Crystal	Space group	Functional	Result
C9H15NO7S	P1	r²SCAN+rVV10	mean Bader basin volume (C) 6.9 Å³; mean Bader basin volume (H) 5.8 Å³; mean Bader basin volume (O) 14.4 Å³; mean Bader basin volume (N) 17.8 Å³; mean Bader basin volume (S) 4.0 Å³
Ni2Pt	Pnma	r2SCAN meta-GGA	volume 12.3 Å³/atom
ZnV2O4	P1	r²SCAN+U	formation energy -2.24 eV/atom
Cs4Bi2CuCl12	C2/m	r²SCAN+rVV10	hole mass (at 10° from a) 1.3 m_e; hole mass (along b) 3.4 m_e; hole mass (at 10° from the normal to the ab plane) 7.9 m_e
Ru2WGa	Fm-3m	r2SCAN meta-GGA	formation energy -0.15 eV/atom
SrWON2	Pmc21	r2SCAN meta-GGA	distance to the next valence band 0.00 eV
MgSn	Amm2	r2SCAN meta-GGA	formation energy -0.02 eV/atom
Pd8In2As	Immm	r2SCAN meta-GGA	absorption of a small sphere in water (400 to 700 nm) 21 μm²/μm³; absorption of a small sphere in water (700 to 1350 nm) 5.2 μm²/μm³